Computed values

## BaCdSbF in P4/nmm, at 300 K
r2SCAN+rVV10 results
third-order force as a percentage of the second-order force for classical thermal displacements: 23
percentage share of four-phonon interactions in the scattering of heat-conducting phonons: 9
tunnelling contribution as a percentage of thermal conductivity: 4

## B20 PtAl
HSE06 + spin-orbit coupling results
thermopower of the undoped material at 300 K assuming DOS-proportional scattering: -32 μV/K
thermopower of the undoped material at 600 K assuming DOS-proportional scattering: -38 μV/K
thermopower of the undoped material at 900 K assuming DOS-proportional scattering: -43 μV/K

## GaAl2P3 in Cc
DFT (r2SCAN) results
static dielectric constant ε0: 10

## AgGeBO4 in I-4, mobile holes (h⁺)
HSE06 + spin-orbit coupling results
maximum power factor divided by relaxation time at 300 K: 26 ×10¹⁰ W/(m K² s)
maximum power factor divided by relaxation time at 600 K: 34 ×10¹⁰ W/(m K² s)
maximum power factor divided by relaxation time at 900 K: 31 ×10¹⁰ W/(m K² s)